Computed values

According to HSE06, the Zn_{Ga}–As_{N} pair in alpha-gallium mononitride (lowest-energy structure taken separately for each charge) (remark: not checked against measurements) has a lowest principal elastic dipole moment at charge 0 (positive sign: defect expands the lattice) of 16.4 eV, a P_2 (q = 0), elastic dipole tensor eigenvalue with P_1 ≤ P_2 ≤ P_3 (positive for expansion) of 23.1 eV and a largest eigenvalue of the defect force-dipole tensor at charge 0 (positive when the defect expands the lattice) of 24.5 eV.
At the HSE06 level, B on Be's site next to F on O's site in wurtzite BeO [P63mc] (in its lowest form at each charge) (remark: not checked against measurements) shows a min eig(P_ij), elastic dipole tensor, q = +1, E_F − E_VBM = 0 (positive for expansion) of -1.7 eV, an elastic dipole tensor, middle principal component, q = +1, E_F at VBM, positive if the defect expands the lattice of 2.1 eV and a P_max(q = +1, E_F = E_VBM), largest eigenvalue of the elastic dipole tensor (positive = expansion) of 12.3 eV.
According to PBEsol, interstitial Sb in cubic Y2O3 [Ia-3] (in the lowest form on its migration path) (remark: a rival form or path lies close; not checked against measurements) has a min eig(P_ij), elastic dipole tensor, q = -1, E_F − E_VBM = 0 (positive for expansion) of 12.7 eV, an elastic dipole tensor, middle principal component, q = -1, E_F at VBM, positive if the defect expands the lattice of 29.4 eV and a P_max(q = -1, E_F = E_VBM), largest eigenvalue of the elastic dipole tensor (positive = expansion) of 33.7 eV.
At the DD-r2SCAN level, the point defect Hf_{Al} in rhombohedral lanthanum aluminium oxide [R-3c] (lowest-energy structure taken separately for each charge) (remark: rough, as the host's stress is far from linear; not checked against measurements) shows a min eig(P_ij), elastic dipole tensor, q = +1, E_F − E_VBM = 0 (positive for expansion) of 19.5 eV, an elastic dipole tensor, middle principal component, q = +1, E_F at VBM, positive if the defect expands the lattice of 21.8 eV and a P_max(q = +1, E_F = E_VBM), largest eigenvalue of the elastic dipole tensor (positive = expansion) of 21.8 eV.
According to r2SCAN, the Mg_{Hf}–C_{O} pair in hafnium zirconate (HfZrO4) [Pc] (atomically ordered alloy, global-minimum geometry for each charge state q) (remark: not checked against measurements) has a min eig(P_ij), elastic dipole tensor, q = +2, E_F − E_VBM = 0 (positive for expansion) of -0.4 eV, an elastic dipole tensor, middle principal component, q = +2, E_F at VBM, positive if the defect expands the lattice of 6.5 eV and a P_max(q = +2, E_F = E_VBM), largest eigenvalue of the elastic dipole tensor (positive = expansion) of 11.2 eV.
At the DD-r2SCAN level, Si on Ga's site next to Zn on Ga's site in beta-Ga2O3 [C2/m] (in its lowest form at each charge) (remark: not checked against measurements) shows a lowest principal elastic dipole moment at charge 0 (positive sign: defect expands the lattice) of -3.9 eV, a P_2 (q = 0), elastic dipole tensor eigenvalue with P_1 ≤ P_2 ≤ P_3 (positive for expansion) of -2.5 eV and a largest eigenvalue of the defect force-dipole tensor at charge 0 (positive when the defect expands the lattice) of -2.0 eV.
According to DD-r2SCAN, Au on Si's site next to B on Si's site in diamond cubic Si [Fd-3m] (in its lowest form at each charge) (remark: the spin is unsure) has a lowest principal elastic dipole moment at charge 0 (positive sign: defect expands the lattice) of -15.0 eV, a P_2 (q = 0), elastic dipole tensor eigenvalue with P_1 ≤ P_2 ≤ P_3 (positive for expansion) of -14.3 eV and a largest eigenvalue of the defect force-dipole tensor at charge 0 (positive when the defect expands the lattice) of 0.5 eV.
According to r2SCAN, the Ti_{Mg}–Na_{Mg} pair in rock-salt magnesium monoxide (lowest-energy structure taken separately for each charge) (remark: the supercell may bias an open shell's anisotropy; not checked against measurements) has a lowest principal elastic dipole moment at charge 0 (positive sign: defect expands the lattice) of 4.9 eV, a P_2 (q = 0), elastic dipole tensor eigenvalue with P_1 ≤ P_2 ≤ P_3 (positive for expansion) of 6.2 eV and a largest eigenvalue of the defect force-dipole tensor at charge 0 (positive when the defect expands the lattice) of 7.2 eV.
At the HSE06 level, the Zn_{Al}–Ca_{Al} pair in wurtzite aluminium nitride (lowest-energy structure taken separately for each charge) (remark: not checked against measurements) shows a lowest principal elastic dipole moment at charge 0 (positive sign: defect expands the lattice) of 16.0 eV, a P_2 (q = 0), elastic dipole tensor eigenvalue with P_1 ≤ P_2 ≤ P_3 (positive for expansion) of 23.3 eV and a largest eigenvalue of the defect force-dipole tensor at charge 0 (positive when the defect expands the lattice) of 23.7 eV.
At the r2SCAN level, the Zr_{Si}–P_{Si} pair in quartz (silicon(IV) oxide) [P3_221] (lowest-energy structure taken separately for each charge) (remark: not checked against measurements) shows a min eig(P_ij), elastic dipole tensor, q = +1, E_F − E_VBM = 0 (positive for expansion) of -3.6 eV, an elastic dipole tensor, middle principal component, q = +1, E_F at VBM, positive if the defect expands the lattice of 3.7 eV and a P_max(q = +1, E_F = E_VBM), largest eigenvalue of the elastic dipole tensor (positive = expansion) of 9.2 eV.
At the r2SCAN level, the H_{i}–Zn_{Cu} pair in cuprite red copper oxide (lowest-energy structure taken separately for each charge) (remark: not checked against measurements) shows a lowest principal elastic dipole moment at charge 0 (positive sign: defect expands the lattice) of 1.5 eV, a P_2 (q = 0), elastic dipole tensor eigenvalue with P_1 ≤ P_2 ≤ P_3 (positive for expansion) of 2.3 eV and a largest eigenvalue of the defect force-dipole tensor at charge 0 (positive when the defect expands the lattice) of 4.3 eV.
According to r2SCAN, the point defect W_{Cd} in sphalerite-type cadmium(II) telluride (lowest-energy structure taken separately for each charge) (remark: not checked against measurements) has a min eig(P_ij), elastic dipole tensor, q = +1, E_F − E_VBM = 0 (positive for expansion) of -1.9 eV, an elastic dipole tensor, middle principal component, q = +1, E_F at VBM, positive if the defect expands the lattice of -1.9 eV and a P_max(q = +1, E_F = E_VBM), largest eigenvalue of the elastic dipole tensor (positive = expansion) of 1.4 eV.
According to HSE06, Ge on Al's site next to Mg on Al's site in α-Al2O3 [R-3c] (in its lowest form at each charge) (remark: the supercell may bias an open shell's anisotropy; not checked against measurements) has a min eig(P_ij), elastic dipole tensor, q = +1, E_F − E_VBM = 0 (positive for expansion) of 6.0 eV, an elastic dipole tensor, middle principal component, q = +1, E_F at VBM, positive if the defect expands the lattice of 9.9 eV and a P_max(q = +1, E_F = E_VBM), largest eigenvalue of the elastic dipole tensor (positive = expansion) of 16.4 eV.
According to r2SCAN, C on As's site next to Si on Ga's site in zinc-blende GaAs [F-43m] (in its lowest form at each charge) has a lowest principal elastic dipole moment at charge 0 (positive sign: defect expands the lattice) of -15.6 eV, a P_2 (q = 0), elastic dipole tensor eigenvalue with P_1 ≤ P_2 ≤ P_3 (positive for expansion) of -14.1 eV and a largest eigenvalue of the defect force-dipole tensor at charge 0 (positive when the defect expands the lattice) of -14.1 eV.
According to DD-r2SCAN, the H_{i}–Al_{Ge} pair in α-quartz germanium(IV) oxide [P3_121] (lowest-energy structure taken separately for each charge) (remark: the supercell may bias an open shell's anisotropy; not checked against measurements) has a min eig(P_ij), elastic dipole tensor, q = +1, E_F − E_VBM = 0 (positive for expansion) of -1.4 eV, an elastic dipole tensor, middle principal component, q = +1, E_F at VBM, positive if the defect expands the lattice of 1.1 eV and a P_max(q = +1, E_F = E_VBM), largest eigenvalue of the elastic dipole tensor (positive = expansion) of 3.0 eV.
At the DD-r2SCAN level, Y on Ca's site next to a vacancy of F in CaF2 [Fm-3m] (in its lowest form at each charge) (remark: not checked against measurements) shows a lowest principal elastic dipole moment at charge 0 (positive sign: defect expands the lattice) of 1.6 eV, a P_2 (q = 0), elastic dipole tensor eigenvalue with P_1 ≤ P_2 ≤ P_3 (positive for expansion) of 1.6 eV and a largest eigenvalue of the defect force-dipole tensor at charge 0 (positive when the defect expands the lattice) of 2.2 eV.
At the HSE06 level, B on C's site next to S on C's site in C [Fd-3m] (in its lowest form at each charge) shows a min eig(P_ij), elastic dipole tensor, q = -1, E_F − E_VBM = 0 (positive for expansion) of 5.3 eV, an elastic dipole tensor, middle principal component, q = -1, E_F at VBM, positive if the defect expands the lattice of 16.6 eV and a P_max(q = -1, E_F = E_VBM), largest eigenvalue of the elastic dipole tensor (positive = expansion) of 66.9 eV.
According to r2SCAN, the Bi_{Ge}–Al_{Ge} pair in diamond-cubic germanium [Fd-3m] (lowest-energy structure taken separately for each charge) has a lowest principal elastic dipole moment at charge 0 (positive sign: defect expands the lattice) of 7.8 eV, a P_2 (q = 0), elastic dipole tensor eigenvalue with P_1 ≤ P_2 ≤ P_3 (positive for expansion) of 8.4 eV and a largest eigenvalue of the defect force-dipole tensor at charge 0 (positive when the defect expands the lattice) of 8.4 eV.
According to DD-r2SCAN, the V_{B}–As_{B} pair in cubic boron monoarsenide (lowest-energy structure taken separately for each charge) (remark: the spin is unsure; not checked against measurements) has a min eig(P_ij), elastic dipole tensor, q = +1, E_F − E_VBM = 0 (positive for expansion) of 10.2 eV, an elastic dipole tensor, middle principal component, q = +1, E_F at VBM, positive if the defect expands the lattice of 10.3 eV and a P_max(q = +1, E_F = E_VBM), largest eigenvalue of the elastic dipole tensor (positive = expansion) of 18.8 eV.
At the DD-r2SCAN level, Mg on Sc's site next to a vacancy of O in cubic Sc2O3 [Ia-3] (in its lowest form at each charge) (remark: the supercell may bias an open shell's anisotropy; not checked against measurements) shows a lowest principal elastic dipole moment at charge 0 (positive sign: defect expands the lattice) of -3.3 eV, a P_2 (q = 0), elastic dipole tensor eigenvalue with P_1 ≤ P_2 ≤ P_3 (positive for expansion) of -2.0 eV and a largest eigenvalue of the defect force-dipole tensor at charge 0 (positive when the defect expands the lattice) of -0.4 eV.
According to HSE06, Ir on Zn's site in wurtzite ZnO [P63mc] (in its lowest form at each charge) (remark: not checked against measurements) has a min eig(P_ij), elastic dipole tensor, q = +2, E_F − E_VBM = 0 (positive for expansion) of 6.6 eV, an elastic dipole tensor, middle principal component, q = +2, E_F at VBM, positive if the defect expands the lattice of 9.6 eV and a P_max(q = +2, E_F = E_VBM), largest eigenvalue of the elastic dipole tensor (positive = expansion) of 15.3 eV.
According to DD-r2SCAN, the Mg_{Si}–Mg_{Si} pair in 4H-carborundum (lowest-energy structure taken separately for each charge) (remark: the spin is unsure; not checked against measurements) has a min eig(P_ij), elastic dipole tensor, q = +1, E_F − E_VBM = 0 (positive for expansion) of 19.3 eV, an elastic dipole tensor, middle principal component, q = +1, E_F at VBM, positive if the defect expands the lattice of 22.7 eV and a P_max(q = +1, E_F = E_VBM), largest eigenvalue of the elastic dipole tensor (positive = expansion) of 24.1 eV.
At the r2SCAN level, the P_{Si}–Hf_{Si} pair in beta-trisilicon tetranitride (lowest-energy structure taken separately for each charge) (remark: not checked against measurements) shows a min eig(P_ij), elastic dipole tensor, q = -3, E_F − E_VBM = 0 (positive for expansion) of 9.4 eV, an elastic dipole tensor, middle principal component, q = -3, E_F at VBM, positive if the defect expands the lattice of 24.9 eV and a P_max(q = -3, E_F = E_VBM), largest eigenvalue of the elastic dipole tensor (positive = expansion) of 36.0 eV.
According to DD-r2SCAN, the V_{Sn}–Nb_{Sn} pair in tetragonal rutile tin(IV) oxide (lowest-energy structure taken separately for each charge) (remark: the supercell may bias an open shell's anisotropy; not checked against measurements) has a min eig(P_ij), elastic dipole tensor, q = -2, E_F − E_VBM = 0 (positive for expansion) of 1.7 eV, an elastic dipole tensor, middle principal component, q = -2, E_F at VBM, positive if the defect expands the lattice of 6.9 eV and a P_max(q = -2, E_F = E_VBM), largest eigenvalue of the elastic dipole tensor (positive = expansion) of 15.1 eV.